{"compound": "orthorhombic Hf0.5Zr0.5O2(100) on amorphous SiO2", "system": "O atom (bonded to 2 Zr at 2.12 to 2.29 Å and 2 Hf at 2.16 to 2.18 Å; 2.5 Å from the defect's centre; 5.2 Å into the orthorhombic Hf0.5Zr0.5O2 from the interface) at an O vacancy (charge 0; 4.5 Å into the orthorhombic Hf0.5Zr0.5O2 from the interface) in a stack", "method": "r2SCAN ΔSCF on HSE06 geometries", "remark": "atoms' shifts narrowly missed their lab check; one small model of the interface; the alloy is an ordered stand-in", "oxygen 1s binding-energy shift relative to the mean line inside defect-free orthorhombic Hf₀.₅Zr₀.₅O₂ [eV]": 0.38}
{"compound": "reaction CH3OH* → CH3* + OH* on Ru(10-15) precovered with 2.4 Me-amd per nm²", "system": "1.69 nm² cell, Me-amd: N,N'-dimethylacetamidinate", "method": "RPBE//rev-vdW-DF2", "remark": "the reactant is unbound in this method, so this means little", "transition-state energy relative to the adsorbed reactant [eV]": 1.33}